Calculated properties

[r2SCAN] AuSn [I4/mmm, #139]: mean density of states in a window of roughly ±0.4 eV centred on EF = 0.439 states/eV per atom
[LAK] Hf6SeS5 [P-62m]: mean density of states in a window of roughly ±0.4 eV centred on EF = 0.291 states/eV per atom
[AM05] FeSi4 [Fmmm, #69]: mean density of states in a window of roughly ±0.4 eV centred on EF = 0.363 states/eV per atom
[LDA] In3GaN2Sb2 [Cm, #8]: mean density of states in a window of roughly ±0.4 eV centred on EF = 0.180 states/eV per atom
[WC] La3In2 [Immm]: mean density of states in a window of roughly ±0.4 eV centred on EF = 1.071 states/eV per atom
[HSE06] Hf5ZrC2 [C2/m, #12]: mean density of states in a window of roughly ±0.4 eV centred on EF = 0.590 states/eV per atom, highest phonon frequency at q = 0 for the cell used in the calculation = 611.5 cm-1, E_mix (ref. Zr3C and Hf3C, both Immm) = 7.127 meV per atom
[LDA] Sr2Rh3Zn [R-3m, #166]: mean density of states in a window of roughly ±0.4 eV centred on EF = 0.928 states/eV per atom
[HSE06] Y6BiO12 [R-3], -2.4% uniaxial strain along [0001], other dimensions held: mean density of states in a window of roughly ±0.4 eV centred on EF = 0.448 states/eV per atom, strain energy Es = 6.852 meV per atom, uniaxial stress σ (positive in tension) = -6.773 GPa
[OFR2] TiMo3S4Te4 [P3m1, #156], -1% uniaxial strain along [11-20]: mean density of states in a window of roughly ±0.4 eV centred on EF = 0.341 states/eV per atom
[rVV10+SOC] FePt4 [C2/m]: mean density of states in a window of roughly ±0.4 eV centred on EF = 1.081 states/eV per atom, max. atomic spin moment ms = 2.814 μB, maximum absolute local orbital moment = 0.048 μB
[WC] Pd2CuIn [I4/mmm]: mean density of states in a window of roughly ±0.4 eV centred on EF = 0.275 states/eV per atom
[HSE06] Nb10SnPb [C2/m, #12], -1.5% uniaxial strain along [100]: mean density of states in a window of roughly ±0.4 eV centred on EF = 0.628 states/eV per atom, strain energy Es = 1.982 meV per atom, uniaxial stress σ (positive in tension) = -2.086 GPa